Computed values

hexagonal boron nitride, N-site C (CN), at the measured lattice, charge 0, spin 1/2, about D3h symmetry, nucleus: B with 3 N at 1.44 to 1.46 Å, 2.9 Å from the atom with the most spin, mean of 3 alike; r2SCAN on HSE06 geometries (remark: in a test radical the isotropic part was over 25% off the all-electron value); isotropic ¹¹B hyperfine coupling a: -1.56 MHz; axial ¹¹B hyperfine coupling b (A∥ = a + 2b): -0.47 MHz